Simulation summary

YGaAl<sub>2</sub>N<sub>4</sub> (P-42m, #111) by r2SCAN => formation energy per atom -1.25 eV per atom
HfGe2Si3N8 (Pm) by PBEsol => formation energy per atom -0.81 eV per atom
Mn2Fe2PtNi5 (P4mm) by PBEsol (remark: doubtful: it includes the strain energy of another functional's geometry) => formation energy per atom 0.02 eV per atom
Li<sub>2</sub>GaAlO<sub>4</sub> (Pc, #7) by PBE (remark: doubtful: it includes the strain energy of another functional's geometry) => formation energy per atom -2.36 eV per atom